ordered Sn0.5Ge0.5 (space group P63mc, no. 186) by DFT-LDA (remark: doubtful: it includes the strain energy of another functional's geometry) => formation energy 0.05 eV/atom
HfZrMnSi2 (space group C2/m, no. 12) by r2SCAN meta-GGA => formation energy -0.72 eV/atom
Hf4CN3 (space group P-3m1, no. 164) by PET-MAD-S 1.6 (machine-learned potential) => formation energy -1.67 eV/atom
Hf4ZrSnN8 (space group Amm2, no. 38) by DFT (PBEsol) => formation energy -1.44 eV/atom
silver lanthanum double tungstate (space group I-4, no. 82) by DFT-LDA (remark: doubtful: it includes the strain energy of another functional's geometry) => formation energy -2.52 eV/atom
Hf4Ti4Ni3Pd (space group Pm, no. 6) by HSE06 hybrid DFT (remark: doubtful: it includes the strain energy of another functional's geometry) => formation energy -0.35 eV/atom
PtPdNi2 (space group R-3m) by DFT (PBEsol) => formation energy 0.08 eV/atom
Cu2NiAu3Ag3In6 (space group R3, no. 146) by GAM (remark: doubtful: it includes the strain energy of another functional's geometry) => formation energy 0.08 eV/atom